First-principles data

## gold monoselenide (AuSe), (010) surface slab, about 8 Å thick, with Cu for the outermost Au
PBEsol results
mean distance to the nearest neighbour: 2.374 Å
height between the outermost atoms: 5.299 Å
distance from a replaced site to the nearest atom of the rest of the film: 2.232 Å

## C54 titanium digermanide(001) [Fddd, No. 70], 8.8 Å film
PBE results
mean distance to the nearest neighbour: 2.640 Å
distance between the film's outermost nuclei: 6.880 Å
shortest distance between two atoms: 2.578 Å

## aluminium nitride (AlN), (0001) surface slab, about 15 Å thick, with Sc for the outermost Al
PBE results
mean distance to the nearest neighbour: 1.915 Å
height between the outermost atoms: 12.85 Å
distance from a replaced site to the nearest atom of the rest of the film: 1.915 Å

## Ge2N2O [Cmc21], (010) surface, 8.7 Å film
PBEsol results
mean distance to the nearest neighbour: 1.787 Å
distance between the film's outermost nuclei: 7.297 Å
shortest distance between two atoms: 1.740 Å

## Ta2Nb2Mo2C3 [C2/m], (001) surface, 14.0 Å film
PBEsol results
mean distance to the nearest neighbour: 2.132 Å
distance between the film's outermost nuclei: 11.84 Å
shortest distance between two atoms: 2.116 Å

## AuIn4(001) [Ccce, No. 68], 9.6 Å film
PBEsol results
mean distance to the nearest neighbour: 2.773 Å
distance between the film's outermost nuclei: 8.216 Å
shortest distance between two atoms: 2.736 Å

## HfSi, (10-10) film, about 13 Å thick, with Al for the outermost Si
PBE results
mean distance to the nearest neighbour: 2.699 Å
height between the outermost atoms: 12.26 Å
distance from a replaced site to the nearest atom of the rest of the film: 2.852 Å

## antifluorite K2Se [Fm-3m], (111) surface, 8.6 Å film
LDA results
mean distance to the nearest neighbour: 3.215 Å
distance between the film's outermost nuclei: 6.435 Å
shortest distance between two atoms: 3.205 Å

## TiMo2(001) [Fmmm, No. 69], 19.7 Å film
PBEsol results
mean distance to the nearest neighbour: 2.642 Å
distance between the film's outermost nuclei: 17.37 Å
shortest distance between two atoms: 2.614 Å

## C16 Al2Cu(101), 9.5 Å film
PBE results
mean distance to the nearest neighbour: 2.517 Å
distance between the film's outermost nuclei: 8.226 Å
shortest distance between two atoms: 2.455 Å

## marcasite ferrous disulfide(001), 6.8 Å film
PBE results
remark: doubtful
mean distance to the nearest neighbour: 2.144 Å
distance between the film's outermost nuclei: 5.171 Å
shortest distance between two atoms: 2.093 Å

## Hf3ZrS4Se4 [Pm], sheet, 2 layers
PBE+D3(BJ) results
mean distance to the nearest neighbour: 2.585 Å
height between the outermost atoms: 9.272 Å
mean spacing of the layers: 5.973 Å